DFT results

When Ge3CO8 (C2) is calculated with PBEsol, the average volume per atom is 12.3 Å³/atom.
We ran HSE06+D3(BJ)-ATM on Hf3SnO8 (I-42m) and found that its theoretical direct band gap is 5.357 eV.
We ran PW91 on Ge7C (Amm2) and found that its N(E) within ~0.2 eV of E_F is 0.141 states/eV per atom.
When arsenopyrite-type RuSbS is calculated with PBE, the theoretical direct band gap is 1.103 eV.